Calculated properties

At the r²SCAN+rVV10 level, orthorhombic ZrSi2(010) on a cubic Bi4Ge3O12(100) substrate (remark: this method failed a lab check: work of separation) shows a work of separation of 2.26 J/m².
According to r²SCAN+rVV10, orthorhombic NiGe(011) on a trigonal BeF2(10-10) substrate (remark: this method failed a lab check: work of separation) has a work of separation of 0.37 J/m².
According to r²SCAN+rVV10, Au(001) on AlN(10−10) (remark: this method failed its lab check) has a work of separation of 1.84 J/m², a work of adhesion (at most twice the metal's surface energy) of 1.84 J/m² and a contact angle of 71 degrees.
According to r²SCAN+rVV10, tetragonal AlInAs2(100) [zincblende (110)] on a tetragonal CuGaSe2(101) substrate has a work of separation of 0.89 J/m², a shortest distance across of 2.29 Å and an interface dipole of -0.02 eV.
According to r²SCAN+rVV10, cubic V3Si(111) on a hexagonal Hf(0001) substrate has a work of separation of 4.33 J/m², a shortest distance across of 2.60 Å and a contact potential of -0.53 eV.
According to r²SCAN+rVV10, orthorhombic TaNi3(001) on a cubic GeTe(111) substrate (remark: this method failed a lab check: work of separation) has a work of separation of 2.14 J/m².
According to r²SCAN+rVV10, Pbcm PbO(100) on Pnma Ca2Si(001) has a work of separation of 0.50 J/m², a shortest distance across of 2.43 Å and an interface dipole of 0.06 eV.
At the r²SCAN+rVV10 level, cubic TiIr3(100) on a cubic RuS2(100) substrate (remark: this method failed a lab check: work of separation) shows a work of separation of 3.39 J/m².
At the r²SCAN+rVV10 level, P-6m2 WN(0001) on P63mc CdS(0001)A (remark: this method failed a lab check: work of separation) shows a work of separation of 2.56 J/m².
At the r²SCAN+rVV10 level, monoclinic Ba2Bi2O5(100) on an orthorhombic SiSe2(110) substrate shows a work of separation of 0.20 J/m², a shortest distance across of 2.71 Å and an interface dipole of 0.08 eV.
At the r²SCAN+rVV10 level, cubic ThN(100) on a tetragonal InGaAs2(001) [zincblende (100)] substrate (remark: this method failed a lab check: work of separation) shows a work of separation of 1.66 J/m².
According to r²SCAN+rVV10, rhombohedral Bi(0001) on an orthorhombic Mo2C(010) substrate has a work of separation of 2.00 J/m², a shortest distance across of 2.47 Å and a contact potential of -0.13 eV.